Simulation summary

Crystal	Symmetry	Functional	Result	experimental value
triclinic As2F8	P1, #1	r²SCAN+D4	density ρ 3.47 g/cc	-
rock-salt AgCl	Fm-3m	DFT (r2SCAN)	density ρ 5.58 g/cc; E_coh 2.73 eV atom⁻¹	density = 5.53 g/cm³, cohesive energy = 127.5 kcal/mol (NaCl type)